Simulation summary

| Formula | System | Functional | Remark | Result |
|---|---|---|---|---|
| C dangling bond (backed by three Si) with added OH near the interface of SiO2 on the polar faces of 4H-SiC | 1.0 Å into the 4H-SiC from interface 2, the C face, (000-1), of 4H-SiC against SiO2 | HSE06 | one site in one model; the site was built around H, so may be tight; a lower structure may be missing; not checked against measurements | passivation reaction energy (negative if exothermic) exchanging atoms with O2 molecules and H2 molecules (Fermi level at mid-gap of 4H-SiC) -2.61 eV; passivation reaction energy (negative if exothermic) from H2O, releasing 1/2 H2 (Fermi level at mid-gap of 4H-SiC) 0.00 eV |
| Ga dangling bond (backed by three N) with added OH near the interface of Al2O3 on Al0.25Ga0.75N(0001) | 0.8 Å into the Al0.25Ga0.75N from interface 1, the Ga face, (0001), of Al0.25Ga0.75N against Al2O3 | HISS | one site in one model; the site was built around H, so may be tight; a lower structure may be missing; the passivant also bonds to other atoms; not checked against measurements | passivation reaction energy (negative if exothermic) exchanging atoms with O2 molecules and H2 molecules (Fermi level at mid-gap of Al0.25Ga0.75N) -3.11 eV; passivation reaction energy (negative if exothermic) from H2O, releasing 1/2 H2 (Fermi level at mid-gap of Al0.25Ga0.75N) -0.35 eV |
| SiO2/Si(001) interface (model 3) | Si dangling bond (backed by three Si, a centre of the Pb family) with added OH near the interface, 0.9 Å into the Si from interface 1 | r2SCAN | one site in one model; the site was built around H, so may be tight; a lower structure may be missing; includes a wider rearrangement of the stack; not checked against measurements | passivation reaction energy (negative if exothermic) exchanging atoms with O2 molecules and H2 molecules (Fermi level at mid-gap of Si) -4.80 eV; reaction energy for passivation by H2O with release of 1/2 H2 (EF at Si mid-gap, negative = exothermic) -2.31 eV |
| Si dangling bond (backed by two Si and one O) with added OH near the interface of Al2O3 on Si(001) | 0.6 Å into the Si from interface 2, the lower (001) face of Si against Al2O3 | HSE06 | one site in one model; the site was built around H, so may be tight; a lower structure may be missing; the passivant also bonds to other atoms; not checked against measurements | passivation reaction energy (negative if exothermic) exchanging atoms with O2 molecules and H2 molecules (Fermi level at mid-gap of Si) -4.66 eV; reaction energy for passivation by H2O with release of 1/2 H2 (EF at Si mid-gap, negative = exothermic) -2.04 eV |
| Si dangling bond (backed by two Ge and one O) with added OH near the interface of HfO2/SiO2 on Si0.75Ge0.25(001) strained to Si | 0.4 Å into the Si0.75Ge0.25 from interface 4, the lower (001) face of Si0.75Ge0.25 against SiO2 | r2SCAN | one site in one model; the site was built around H, so may be tight; a lower structure may be missing; not checked against measurements | passivation reaction energy (negative if exothermic) exchanging atoms with O2 molecules and H2 molecules (Fermi level at mid-gap of Si0.75Ge0.25) -4.84 eV; passivation reaction energy (negative if exothermic) from H2O, releasing 1/2 H2 (Fermi level at mid-gap of Si0.75Ge0.25) -2.35 eV |
| Si dangling bond (backed by two O and one Si) with added OH near the interface of SiO2 on Si0.75Ge0.25(110) strained to Si | 1.4 Å into the amorphous SiO2 from interface 1 | HISS | one site in one model; the site was built around H, so may be tight; a lower structure may be missing; not checked against measurements | passivation reaction energy (negative if exothermic) exchanging atoms with O2 molecules and H2 molecules (Fermi level at mid-gap of Si0.75Ge0.25) -5.29 eV; passivation reaction energy (negative if exothermic) from H2O, releasing 1/2 H2 (Fermi level at mid-gap of Si0.75Ge0.25) -2.53 eV |
| a Ga dangling bond (backed by three As) with added OH near the interface of Al2O3 on In0.5Ga0.5As(110) | 0.8 Å into the In0.5Ga0.5As from interface 2, the lower (110) face of In0.5Ga0.5As against Al2O3 | HSE06 | one site in one model; the site was built around H, so may be tight; a lower structure may be missing; the passivant also bonds to other atoms; includes a wider rearrangement of the stack; not checked against measurements | passivation reaction energy (negative if exothermic) exchanging atoms with O2 molecules and H2 molecules (Fermi level at mid-gap of In0.5Ga0.5As) -3.88 eV; passivation reaction energy (negative if exothermic) from H2O, releasing 1/2 H2 (Fermi level at mid-gap of In0.5Ga0.5As) -1.26 eV |
| a Si dangling bond (backed by three Si) with added OH near the interface of HfO2 on Si(001) | 0.7 Å into the Si from interface 2, the lower (001) face of Si against HfO2 | HISS | one site in one model; the site was built around H, so may be tight; a lower structure may be missing; the passivant also bonds to other atoms; a nearby site is lower; a lower state of another sort isn't counted; not checked against measurements | passivation reaction energy (negative if exothermic) exchanging atoms with O2 molecules and H2 molecules (Fermi level at mid-gap of Si) -5.05 eV; reaction energy for passivation by H2O with release of 1/2 H2 (EF at Si mid-gap, negative = exothermic) -2.29 eV |
| Ge dangling bond (backed by two Ge and one O) with added OH near the interface of SiO2 on Ge(001) | 0.6 Å into the Ge from interface 1 | HSE06 | one site in one model; the site was built around H, so may be tight; a lower structure may be missing; not checked against measurements | passivation reaction energy (negative if exothermic) exchanging atoms with O2 molecules and H2 molecules (Fermi level at mid-gap of Ge) -3.20 eV; reaction energy for passivation by H2O with release of 1/2 H2 (EF at Ge mid-gap, negative = exothermic) -0.58 eV |
| Si dangling bond (backed by three N) with added OH near the interface of Si3N4 on the polar faces of GaN | 1.0 Å into the amorphous Si3N4 from interface 2, the N face, (000-1), of GaN against Si3N4 | HISS | one site in one model; the site was built around H, so may be tight; a lower structure may be missing; not checked against measurements | passivation reaction energy (negative if exothermic) exchanging atoms with O2 molecules and H2 molecules (Fermi level at mid-gap of GaN) -4.17 eV; passivation reaction energy (negative if exothermic) from H2O, releasing 1/2 H2 (Fermi level at mid-gap of GaN) -1.41 eV |